- AgInxGa1−xTe2 (x = 0.9) in No. 122, random substitutional alloy: r2SCAN+rVV10 mixing energy 1.0 meV/atom, interaction parameter Ω 0.043 eV per shared site, density 5.94 g/cm^3, volume expansion relative to Vegard's rule 0.0 %